Simulation summary

[PBE] Cu2ScInW4O16 (space group C2, #5) (remark: doubtful: it includes the strain energy of another functional's geometry): ΔH_mix relative to CuInW2O8 (C2/c) and CuScW2O8 (C2/c) = 0.452 meV per atom